Simulation summary

## amorphous InGaZnO4 with 6.9 OH per nm², surface O atom (bonded to Ga, and to Si of the adsorbate; 0.3 Å below the adsorbate-free surface's top heavy atom; one of 2 alike) beside the adsorbed product of the step O-H* + O-SiH3* → (O)2SiH2* + H2 (earlier: SiH3(NiPr2) binds at O-H and loses NiPr2 as HNiPr2), coverage 0.86 per nm²
r2SCAN+rVV10 results
remark: one small patch, and a learned potential made the glass; the surface is metastable, as it has a lower form; the product may have lower forms
interatomic distance between bonded O and Ga atoms: 1.81 Å
O–Si bond length to the adsorbate: 1.63 Å

## Sn substituting for one Ru atom at a depth of 0.7 Å in Ru(10-10), optimized geometry has Sn off its nominal site
rev-vdW-DF2 results
vertical position of Sn above the clean surface's outermost atoms: 0.55 Å
off-site displacement of Sn: 1.24 Å
r(Sn–nearest Ru): 2.68 Å
Bader net atomic charge Q(Sn): 0.38 e
maximum displacement of the host atoms: 0.09 Å